(H₃O)Fe₂O(AsF₅)(AsF₆)₃F₂ [C2/m, #12] by r2SCAN+U+rVV10 -> net magnetization 0.00 μB per atom
ZnSnS [P3̄m1, #164] by r2SCAN+rVV10 -> calculated density 4.73 g cm⁻³, energy relative to the most stable decomposition products 308 meV per atom, atomisation energy per atom 3.08 eV per atom, N(E_F) 0.19 per eV per atom
CaPd₅C₃ [P1̄, #2] by DFT (r2SCAN) -> calculated density 8.10 g cm⁻³, energy relative to the most stable decomposition products 61 meV per atom, atomisation energy per atom 5.24 eV per atom, N(E_F) 0.58 per eV per atom
manganese orthotitanate (Mn₂TiO₄) [Imma, #74] by r2SCAN+U -> formation energy per atom -2.57 eV per atom [measured: Mn2TiO4 (phase not stated): formation enthalpy = -1753.1 kJ/mol, or -2.5957 eV/atom (298 K)]